cubic RuK2I6 (No. 225) | HSE12s | maximum site-projected spin moment: 1.749 μB
monoclinic Eu2HFCl2 (No. 11), superlattice with 2/2 periodicity | HSEsol | maximum site-projected spin moment: 6.730 μB
Cs2MnCdBr6 (P-3m1), 1 + 1 superlattice | LDA | maximum site-projected spin moment: 4.704 μB
tetragonal FeAlAgCuS4 (No. 82), superlattice with 1/1 periodicity | N12-SX (remark: not the ground state) | maximum site-projected spin moment: 3.637 μB